Zr3AlN [Cmcm] was studied in anisotropic Eliashberg theory in r2SCAN, where its anisotropic Eliashberg T_c (r2SCAN, with any spin-orbit correction) equals 0.2 K.
Within anisotropic Eliashberg theory in r2SCAN, Y3InN [Pm-3m] is found to have an anisotropic Eliashberg T_c (r2SCAN, with any spin-orbit correction) of 0.0 K.